DFT results

Calculations on CHCHCCHO/Ir(100) with rev-vdW-DF2 yield a shortest C–Ir bond length between adsorbate and surface of 2.03 Å, a shortest O–Ir bond length between adsorbate and surface of 2.15 Å, a d(C–H) in the adsorbate of 1.10 Å, a largest C-C bond length inside the adsorbate of 1.45 Å and a d(C–O) in the adsorbate of 1.35 Å.